A (100) slab of Al4 As3 In1 Sb2 [C2] (9.4 Å thick) was studied in HSEsol, where its electron affinity equals 4.2 eV. Within r²SCAN, a (001) slab of wolframite-type InVO$_4$ [P2/c] (7.4 Å thick) is found to have an electron affinity of 4.8 eV. A (010) slab of Al1 Ga3 N6 Sc2 [Cmmm] (12.8 Å thick) was studied in TM, where its electron affinity equals 3.2 eV. Within r²SCAN, the (11-20) surface of BaSrCl4 [R-3m] (7.5 Å film) is found to have an electron affinity of 1.0 eV.